the product complex of the gas-phase ligand exchange MoO2I2 + TiCl4 → MoO2ClI + TiCl3I, singlet
functional: ωB97X-D3(BJ)
Mo–I distance (bond broken in the reaction): 2.76 Å
Mayer bond order of the Mo–I bond broken in the reaction: 0.82
Ti–Cl distance (bond broken in the reaction): 4.19 Å
Mayer bond order of the Ti–Cl bond broken in the reaction: 0.00
separation of the molybdenum and chlorine atoms between which the reaction forms a bond: 2.25 Å
Mayer bond order of the Mo–Cl bond formed in the reaction: 1.11

gas-phase reaction Mo(N(CH₃)₂)4 + HI → Mo(N(CH₃)₂)3I + HN(CH₃)₂
functional: ωB97X-D3(BJ)
length of the newly formed Mo–I bond in the first product: 2.64 Å
MBO(Mo–I) for the new bond in the first product: 1.00
Hirshfeld charge of Mo in the first product: 0.56 e
H-N distance (new bond, second product): 1.01 Å
Mayer bond index for the H-N bond formed in the second product: 0.98

transition state of the gas-phase ligand exchange MoO2I2 + Al(N(CH3)2)3 → MoO2(N(CH3)2)I + Al(N(CH3)2)2I, step 1 of the 2-step singlet mechanism
functional: ωB97X-D3(BJ)
Mo–I distance (bond broken in the reaction): 2.67 Å
Mayer bond order of the Mo–I bond broken in the reaction: 1.06
Al–N distance (bond broken in the reaction): 1.89 Å
Mayer bond order of the Al–N bond broken in the reaction: 0.71
separation of the molybdenum and nitrogen atoms between which the reaction forms a bond: 2.28 Å
Mayer bond order of the Mo–N bond formed in the reaction: 0.49